At the r²SCAN level, SrMgTiPt2(100) surface [I-4m2] (4.3 Å thin film) shows a surface formation energy of 1.17 J m-2.
At the HSE level, a substitutional Hf impurity at the Sc site in ScAg2Sb [P4/mmm] (sublattice concentration 1/8) shows a density of states within about 0.4 eV of the Fermi energy of 0.233 states/eV per atom.
At the mBJ level, Cu3AgCd2Ge2S4Se4 [C2] shows a theoretical VBM–CBM gap of 0.86 eV.
At the r²SCAN level, PbHfO3(110) surface [C2/m] (14.9 Å thin film) shows an E_vac − E_CBM of 2.27 eV.
At the SevenNet-0 (machine-learned potential) level, a neutral O interstitial in YAlSi [P31m] (27-atom cell, from the pure elements) shows a defect formation enthalpy ΔHf of -3.14 eV.
According to GGA-PBEsol, Ba2SrTiAl2O9 [P-3m1] has a ΔHf of -2.88 eV atom⁻¹.
According to HSE, TlCuF3(100) surface [I4/mcm] (8.9 Å thin film) has a theoretical VBM–CBM gap of 0.00 eV.
At the PET-OMat-S (machine-learned potential) level, a substitutional Mo impurity at the vanadium site in V4Co5Sb5 [I-4] (sublattice concentration 1/8) shows a ΔE_sub of 0.69 eV.
At the HSE level, a neutral O vacancy defect in Rb2Cd2OSe2 [C2/m] (relative to the pure elements, supercell of 28 atoms) (remark: doubtful: it includes the strain energy of another functional's geometry) shows a defect formation enthalpy ΔHf of 2.66 eV.
At the SOGGA level, a neutral S vacancy defect in a sheet of SiS (48-atom simulation cell, Si-rich chemical potentials) (remark: doubtful: it includes the strain energy of another functional's geometry) shows a defect formation enthalpy ΔHf of 1.31 eV.
According to HISS, a substitutional Se impurity at the C site in Zr3AlC2 MAX phase [P63/mmc] (sublattice concentration 1/12) has a density of states within about 0.4 eV of the Fermi energy of 0.225 states/eV per atom.
At the r²SCAN level, LaIrAl(10-10) surface [P-62m] (6.1 Å thin film) shows a surface formation energy of 1.14 J m-2.